First-principles data

[DFT-r2SCAN] Si on an Al site at the Σ9 (221)[1-10] symmetric tilt grain boundary of CsCl-structured NiAl, replacing aluminum 0.2 Å from the grain-boundary plane, one solute atom for every 0.74 nm² (remark: not checked against measurements): E_seg vs. substitutional solute in bulk NiAl (E_seg < 0: segregation favored) = -0.42 eV
[DFT-r2SCAN] Ni replacing Al at the coincidence interface of NiAl(110) with O-terminated α-quartz SiO2(0001), substituting on the most open Al site, one antisite atom per 1.74 nm², matched at 15:8 surface cells, rotated by 30°, SiO2 strained by 2.9% and 0.8% (remark: not checked against measurements; an idealized interface, with no sites tried inside the SiO2; the partner has distorted): E_seg vs. substitutional solute in bulk NiAl (E_seg < 0: segregation favored) = 0.42 eV